We ran HSE06 on r2SCAN geometries on an O vacancy (charge +1; the missing O was bonded to 2 Ga and 1 Zn; nearest metals Ga at 1.7 Å, Zn at 1.9 Å, In at 2.8 Å, Ga at 2.8 Å and In at 3.4 Å) in InGaZnO4 with an amorphous structure (remark: not checked against measurements; a learned potential made the glass; this form is never the stable one in HSE06) and found that its standard deviation of the whole ESR pattern from In, Ga and H hyperfine splittings is 62.7 mT, its standard deviation of the whole ESR pattern from In, Ga and H hyperfine splittings (without the nucleus that adds most) is 15.6 mT and its participation ratio of the spin (as a share of a cell of about 170 atoms) is 0.038.